r2SCAN+rVV10 on rescaled rev-vdW-DF2 geometries run on Si-terminated C49-TiSi2(021) with subsurface interstitial N, axes a < c < b, 1.2 N atoms/nm², most stable site 2.37 to 4.73 Å deep (remark: the same calculation in rev-vdW-DF2 missed its lab check on pure metals; the real surface would probably be partly covered by its own adatoms) finished: absorption energy (N taken from gaseous NH3 minus 3/2 H2, negative if exothermic) = 1.83 eV, energy relative to N on the surface = 2.21 eV
r2SCAN+rVV10 on rescaled rev-vdW-DF2 geometries run on phosphorus interstitial in the subsurface region of Rh(111), 1.8 P atoms/nm², most stable site 2.15 to 4.3 Å deep (remark: the same calculation in rev-vdW-DF2 missed its lab check on pure metals; the slab may have a lower magnetic state) finished: absorption energy (P taken from gaseous PH3 minus 3/2 H2, negative if exothermic) = 0.73 eV, energy relative to P on the surface = 3.06 eV